Computed values

| Compound | System | Functional | Remark | Result |
|---|---|---|---|---|
| MoSi$_2$(110) surface step MoOCl$_2$(a) → MoOCl(a) + Cl(a) (tetragonal phase, Mo/Si-terminated) | - | RPBE//rev-vdW-DF2 | this method puts whole depositions too far uphill | reaction energy with each species adsorbed separately -0.26 eV |
| isolated system of one neutral palladium atom and one neutral xenon atom | lowest state found, E(AB) − E(A) − E(B) | scalar-relativistic Hartree-Fock | not checked against measurements | E$_{int}$ at R = 2.4 Å 0.673 eV |
| zinc-blende GaAs | Mn$_\text{Ga}$ defect, charge state -1, 5 unpaired electrons, free-carrier scattering neglected, defect concentration 1 × 10²⁰ cm⁻³, T = 300 K, RTA | r2SCAN + T-matrix and Boltzmann transport | this method missed its lab check on dopants that give free carriers; the defect's scattering is probably a little low; leaves out scattering by the defect's spin or reorientation | phonon frequency at 50% cumulative lattice thermal conductivity 1.6 THz; phonon mean-free-path threshold below which 50% of heat conduction occurs 160 nm |
| monoclinic ZrO$_2$(-111), hydroxylated (4.5 bridging OH per nm²) | bis(dimethylamino)dimethylsilane adsorbed, in-plane cell area 1.33 nm² | transition-state theory on rev-vdW-DF2//r2SCAN+rVV10 | not checked against measurements; includes a rearrangement of the surface | Arrhenius activation energy E$_a$,des for desorption of the intact molecule, T = 250 °C 1.13 eV; base-10 logarithm of the rate constant for desorption of the intact molecule in s⁻¹ at 150 °C 7.5; base-10 logarithm of the rate constant for desorption of the intact molecule in s⁻¹ at 250 °C 10.1; base-10 logarithm of the rate constant for desorption of the intact molecule in s⁻¹ at 350 °C 11.8; base-10 logarithm of the rate constant for desorption of the intact molecule in s⁻¹ at 450 °C 13.0 |